Computed values

film of tetragonal Ni2B(101) on orthorhombic BaMgF4(010); r2SCAN+rVV10 with HSE06 band edges (remark: this method failed a lab check: a barrier's change between two metals on one substrate); Schottky barrier to the conduction band 3.25 eV; Schottky barrier to the valence band 6.21 eV
SiC(110) (zinc blende type) covered by K(110); r2SCAN+rVV10 with HSE06 band edges; Schottky barrier to the conduction band 0.12 eV
P4/mbm V3B2(100) on Fm-3m KBr(100); r2SCAN+rVV10 with HSE06 band edges (remark: this method failed a lab check: a barrier's change between two metals on one substrate); Schottky barrier to the conduction band 1.00 eV; Schottky barrier to the valence band 4.52 eV
film of PdSi on ZnSe(110); r2SCAN with HSE06 band edges (remark: this method failed a lab check: a barrier's change between two contacts on one III–V crystal; this method failed a lab check: a barrier's change between two nitrides or other such compounds on Si or Ge); Schottky barrier to the conduction band 0.88 eV; Schottky barrier to the valence band 1.41 eV
film of Ni3Ge on Ge(100); r2SCAN with HSE06 band edges; Schottky barrier to the conduction band 0.73 eV; Schottky barrier to the valence band -0.08 eV
film of trigonal SiTe2(10-10) on cubic CdSe(110); r2SCAN+rVV10 with HSE06 band edges (remark: this method failed a lab check: a barrier's change between two metals on one substrate); Schottky barrier to the conduction band 0.41 eV; Schottky barrier to the valence band 0.98 eV
film of Ta2B on InGaAs2(110); r2SCAN with HSE06 band edges (remark: this method failed its lab check); Schottky barrier to the conduction band -0.21 eV; Schottky barrier to the valence band 0.72 eV
film of hexagonal Cd(0001) on hexagonal Ba4Ta2O9(0001); r2SCAN+rVV10 with HSE06 band edges (remark: this method failed a lab check: a barrier's change between two metals on one substrate); Schottky barrier to the conduction band 2.22 eV; Schottky barrier to the valence band 3.38 eV